Crystal	Space group	Case	Method	Remark	E_f [eV]
tetragonal YSi3	#139	neutral vacancy on the silicon sublattice, 16m, x = 0.19, y = 0.19, z = 0.39, silicon-rich environment	r2SCAN meta-GGA	-	0.14
orthorhombic Y3Ge4	#63	neutral vacancy on the germanium sublattice, Wyckoff position 4a at (0, 0, 0), Ge-rich limit	r2SCAN meta-GGA	-	1.12
ZnIn2SnAs4	I-42m	neutral Zn vacancy, Zn-rich	r2SCAN+rVV10	-	2.36
orthorhombic Ca2Ge	-	neutral vacancy on the germanium sublattice, Ge-rich	r2SCAN meta-GGA	-	3.20
cubic Ag4(SO4)Te	#198	neutral vacancy on the silver sublattice, Wyckoff position 12b (0.03, 0.1, 0.29), in the Ag-rich limit	r2SCAN meta-GGA	-	1.14
tetragonal Ba8RhPd5	#82	neutral vacancy on the rhodium sublattice, Rh-rich	r2SCAN meta-GGA	-	0.11
clinoenstatite (MgSiO3)	P21/c	neutral Mg vacancy, site 4e at 0.24 0.01 0.46, Mg-rich	r2SCAN meta-GGA	-	9.79
tetragonal SrCrO3	P4/mmm	neutral O vacancy, site 1c at 0.5 0.5 0, O-rich	r2SCAN+U	Another defect let the crystal relax to a form that is 9 meV per atom lower, so the crystal may be unstable, though in a metal so small a gain may come from the sampling of k-points	1.41